First-principles data

Compound & Symmetry & Case & Theory & Remark & Result & experimental value \\
\hline
La₂Rh₃Zn & #166 & Cu-for-Zn substitution, 1 in 4 & r²SCAN & - & DOS within ~0.4 eV of E_F 0.470 states/eV per atom & - \\
GaAl₅P₃As₃ & #6 & neutral P-on-As antisite (site 2 of 3), 24-atom cell, from the pure elements & HSE & doubtful: it includes the strain energy of another functional's geometry & defect formation energy -0.19 eV & - \\
SrNi2Ge2 & Fmmm & - & GGA-PBEsol & doubtful: it relaxed to a cell whose proportions differ from the given one's by over 8% & atomic volume 17.3 Å³/atom & - \\
MgMnF₄ & #15 & (110) face, 9.2 Å film & PBEsol+DMFT & - & largest persistent d-electron local moment in the paramagnet 4.930 μ_B; max. instantaneous d moment 4.936 μ_B & - \\
Sc₂CoSiGe & #12 & (010) face, 7.8 Å film & r²SCAN & - & E_surf 2.09 J m⁻² & - \\
Ru₈PtRh₃ & #5 & far pair & HSE & doubtful: it includes the strain energy of another functional's geometry & E_int of the pair (< 0 for attraction) 0.167 eV & - \\
TaRh₂ & #62 & (001) face, 12.3 Å film & HSE & - & calculated band gap 0.00 eV & - \\
CsK3Te2Cl8I4 & P-4m2 & - & TASK & - & median of the energy distribution of optical transitions 5.491 eV & - \\
In₂SbBi & #115 & neutral Bi-on-Sb antisite, 32-atom cell, from the pure elements & GGA-PBEsol & - & defect formation energy 0.25 eV & - \\
FeCo₄Ga₅ & #123 & - & HSE & - & calculated band gap 0.00 eV & - \\
Co₂Zn₂Ga & #127 & (100) face, 5.9 Å film & r²SCAN & doubtful: this method may have relaxed the cell to another structure than the given one & WF 4.48 eV & - \\
Ir2NiO6 & P42/mnm & (001) surface, 4.6 Å film & BEEF-vdW & doubtful: it includes the strain energy of another functional's geometry & E_surf 2.41 J m⁻² & - \\
Cd₃Hg₂S₂Te₃ & #160 & (112̄0) face, 8.8 Å film & r2SCAN+D3(BJ) & - & CBM depth below vacuum 4.13 eV & - \\
MnNi₃Zn₂ & #164 & Al-for-Ni substitution (next to 1 Mn and 7 Zn), 1 in 18 & PBEsol+DMFT & - & largest persistent d-electron local moment in the paramagnet 3.473 μ_B; max. instantaneous d moment 3.629 μ_B & - \\
Mg₄Pd₂GaAl & #187 & (112̄0) face, 8.8 Å film & HSE & - & WF 4.23 eV & - \\
Lu₂Au₂In & #127 & Cu-for-Au substitution, 1 in 12 & r2SCAN+rVV10 & - & substitution energy 1.12 eV & - \\
InMnVF₆ & #149 & - & GGA-PBEsol & - & highest spin magnetic moment among all atomic sites 4.322 μ_B & - \\
magnesium orthogermanate & #55 & neutral missing Mg atom, 28-atom cell & HSE & - & calculated maximum bandgap in the neighbourhood of the Fermi energy 2.859 eV; calculated energy gap between occupied and unoccupied states 1.641 eV; net magnetic moment of the simulation cell (spin only) 2 μ_B; highest spin magnetic moment among all atomic sites 0.618 μ_B & Mg2GeO4 (spinel, Fd-3m): optical gap 5.1 eV (film, spectroscopic ellipsometry) \\
SrMgIn₃ & #119 & Ag-for-In substitution (5-fold site), 1 in 15 & r2SCAN+SOC & - & DOS within ~0.4 eV of E_F 0.291 states/eV per atom & - \\
SrTiSn₃ & #194 & (112̄0) face, 13.8 Å film & HSE & - & WF 4.19 eV & - \\
HfTi₂Te₆ & #163 & - & MS-B86bl & doubtful: it includes the strain energy of another functional's geometry & formation energy from the elements -0.75 eV atom⁻¹ & - \\
ordered Mg₀.₅Zn₀.₅Te & #6 & - & r²SCAN & - & formation energy from the elements -0.79 eV atom⁻¹ & - \\
In₇GaAs₅Sb₃ & #6 & neutral missing As atom (site 5 of 5), 32-atom cell & r²SCAN & - & average outward displacement of the defect's nearest neighbors -0.221 Å; maximum atomic displacement in the host lattice 1.076 Å & - \\
La₆YS₈ & #139 & neutral missing S atom (6-fold site), 30-atom cell, from the pure elements & PET-MAD-S 1.6 (machine-learned potential) & - & defect formation energy 5.41 eV & - \\
In₃Au₂Sb₂P₃ & #8 & - & r²SCAN & - & DOS within ~0.4 eV of E_F 0.451 states/eV per atom & - \\
CeIrIn₅ & #123 & Mn-for-Ir substitution, 1 in 4 & vdW-DF-cx & - & highest spin magnetic moment among all atomic sites 2.677 μ_B & - \\
MoCoGe4 & Pmc21 & (110) surface, 9.5 Å film & GGA-PBEsol & - & WF 4.70 eV & - \\
Ba₂IrAgC & #123 & neutral Ir-on-Ag antisite, 30-atom cell & r²SCAN & - & average outward displacement of the defect's nearest neighbors -0.187 Å; maximum atomic displacement in the host lattice 0.187 Å & - \\
Mo₂SSeTe₂ & #12 & - & PET-MAD-S 1.6+D3(BJ) (machine-learned potential) & - & formation energy from the elements -0.56 eV atom⁻¹ & - \\
NaAuC₂ & #123 & (110) face, 7.9 Å film & r²SCAN & - & CBM depth below vacuum 3.83 eV & - \\
Pd₆HfGe₄ & #187 & - & WC & doubtful: it includes the strain energy of another functional's geometry & formation energy from the elements -0.55 eV atom⁻¹ & - \\
Pd₆Ge₂S & #157 & - & GGA-PBEsol & - & DOS within ~0.4 eV of E_F 0.372 states/eV per atom & - \\